According to DFT-r2SCAN, a Zn atom (bonded to 4 O; 3.57 Å from the defect) at interstitial H (charge +1; as a hydroxyl; nearest metals In at 2.6 Å, In at 2.7 Å, Zn at 3.0 Å, Zn at 3.6 Å and Zn at 3.8 Å) in InGaZnO4 in a low-density amorphous state at 4.75 g/cm³ (remark: not checked against measurements; a learned potential made the glass; without the cell's charged background, about 0.2 eV higher per unit of positive charge; with the core hole its sign may differ) has an initial-state chemical shift of the Zn 1s binding energy from its mean in the defect-free film of -0.49 eV and an initial-state Zn 1s core-level binding energy shift relative to the same atom in the defect-free structure of 0.04 eV. According to DFT-r2SCAN, a Zn atom (bonded to 4 O; 2.52 Å from the defect) at interstitial H (charge +1; as a hydroxyl; nearest metals Zn at 2.2 Å, Zn at 2.5 Å, In at 2.6 Å, In at 2.7 Å and Ga at 2.9 Å) in amorphous In-Ga-Zn oxide (In:Ga:Zn = 5:1:6) (remark: not checked against measurements; a learned potential made the glass; without the cell's charged background, about 0.2 eV higher per unit of positive charge; with the core hole its sign may differ) has an initial-state chemical shift of the Zn 1s binding energy from its mean in the defect-free film of -0.12 eV and an initial-state Zn 1s core-level binding energy shift relative to the same atom in the defect-free structure of 0.16 eV. According to DFT-r2SCAN, a Zn atom (bonded to 4 O; 3.92 Å from the defect) at an O vacancy (charge +2; the missing O was bonded to 4 Zn; nearest metals Zn at 2.4 Å, Zn at 2.5 Å, Zn at 2.5 Å, Zn at 2.6 Å and Zn at 2.8 Å) in amorphous indium zinc oxide with an atomic In:Zn ratio of 1:3 (remark: not checked against measurements; a learned potential made the glass; without the cell's charged background, about 0.2 eV higher per unit of positive charge; with the core hole its sign may differ) has an initial-state chemical shift of the Zn 1s binding energy from its mean in the defect-free film of -0.14 eV and an initial-state Zn 1s core-level binding energy shift relative to the same atom in the defect-free structure of 0.18 eV. At the DFT-r2SCAN level, a Zn atom (bonded to 4 O; 3.71 Å from the defect) at an O vacancy holding one H (charge +1; as H on metal; the missing O was bonded to 4 Zn; nearest metals Zn at 2.1 Å, Zn at 2.3 Å, Zn at 2.4 Å, Zn at 2.6 Å and Zn at 3.3 Å) in a-In–Ga–Zn–O with cation ratio In:Ga:Zn = 1:1:4 (remark: not checked against measurements; a learned potential made the glass; includes a lasting rearrangement of the glass; without the cell's charged background, about 0.2 eV higher per unit of positive charge; with the core hole its sign may differ) shows an initial-state chemical shift of the Zn 1s binding energy from its mean in the defect-free film of 0.40 eV and an initial-state Zn 1s core-level binding energy shift relative to the same atom in the defect-free structure of -0.13 eV. According to DFT-r2SCAN, a Zn atom (with a share of the trapped electrons; neighbours O at 1.89 and 1.97 Å; nearest metal Ga at 2.37 Å; 2.52 Å from the defect) at an O vacancy holding one H (charge -1; as H on metal; the missing O was bonded to 2 Ga and 1 Zn; nearest metals Ga at 1.8 Å, Zn at 2.0 Å, Ga at 2.4 Å, Zn at 2.5 Å and Zn at 3.1 Å) in a-In–Ga–Zn–O with cation ratio In:Ga:Zn = 1:3:6 (remark: not checked against measurements; a learned potential made the glass; it may ionize in a larger cell; metals trap two of the electrons, and in HSE06 such forms are almost never as stable as charge +1; without the cell's charged background, about 0.2 eV higher per unit of positive charge; with the core hole its sign may differ) has an initial-state chemical shift of the Zn 1s binding energy from its mean in the defect-free film of 0.52 eV and an initial-state Zn 1s core-level binding energy shift relative to the same atom in the defect-free structure of -0.20 eV. According to DFT-r2SCAN, a Zn atom (bonded to 4 O; to 5 O without the defect; 2.50 Å from the defect) at an O vacancy (charge +2; the missing O was bonded to 2 Ga and 1 Zn; nearest metals Zn at 1.9 Å, Ga at 2.2 Å, Zn at 2.5 Å, Zn at 2.6 Å and Ga at 2.9 Å) in a-In–Ga–Zn–O with cation ratio In:Ga:Zn = 1:1:2 (remark: not checked against measurements; a learned potential made the glass; includes a lasting rearrangement of the glass; without the cell's charged background, about 0.2 eV higher per unit of positive charge; with the core hole its sign may differ) has an initial-state chemical shift of the Zn 1s binding energy from its mean in the defect-free film of 0.18 eV and an initial-state Zn 1s core-level binding energy shift relative to the same atom in the defect-free structure of 0.41 eV.